DFT results

crystal & space group & system & functional & result \\
\hline
TaCrGe & P-62m & (20-21) surface, no spin & PBEsol & surface energy 2.48 J/m2 \\
CdGaF5 & C2/c & carriers: electrons & HSE06 with spin-orbit coupling where it matters, at 300 K & density-of-states mass of the electrons in HSE06 0.46 mₑ \\
Na2TaNbO4 & Pm & - & r2SCAN & formation energy -2.31 eV/atom \\
Mg4P6N12Te & I-43m & - & HSE06 & calculated least direct gap 6.09 eV \\